| Crystal | Space group | System | Method | Stokes shift of Bi³⁺ [eV] |
|---|---|---|---|---|
| LaGaTeO6 | P-31c | ion: Bi3+ | r2SCAN with spin-orbit coupling, ΔSCF | 0.09 |